Computed values

[transition-state theory on HSE06-D3(BJ)//r2SCAN+rVV10] bare Si(100), with buckled dimers (p(2×2)), reaction N2H4 → NHNH2* + H* (dissociative adsorption), simulation cell of area 1.18 nm² (remark: r2SCAN+rVV10 missed its lab check on barriers): log10 of the rate constant (s⁻¹) for reaction from the adsorbed state at 100 °C = 1.5, log10 of the rate constant (s⁻¹) for reaction from the adsorbed state at 200 °C = 3.8, log10 of the rate constant (s⁻¹) for reaction from the adsorbed state at 300 °C = 5.3, log10 of the rate constant (s⁻¹) for reaction from the adsorbed state at 400 °C = 6.4
[RPBE//rev-vdW-DF2] dissociation of adsorbed Si2H6 into 2 adsorbed SiH3 on Mo(110) at an O precoverage of 8.0 nm⁻², A = 1.12 nm² (remark: the layer rearranges into a higher form than its reference, and a lower one may exist): TS energy vs. gas-phase reactant = -0.55 eV